At the r2SCAN with spin-orbit coupling level, Ge2Se3Si in P2_1/m, No. 11 shows an inversion energy by r2SCAN (negative if inverted) of 0.07 eV.

According to r²SCAN, Fe8Os5Ir3Al31 in Pmm2 has a density of 7.40 g/cm³, an energy above competing phases of 61 meV/atom and a cohesive energy of 4.92 eV/atom.